First-principles data

When GaAl$_{2}$P$_{2}$Sb [Cm, monoclinic] is calculated with PBEsol+D3, the effective mass of electrons is 0.34 mₑ.
We ran PET-OMat-S+D3(BJ) (machine-learned potential) on YScGa$_{2}$N$_{4}$ [P4mm, tetragonal] and found that its volume per atom is 11.5 Å³ per atom.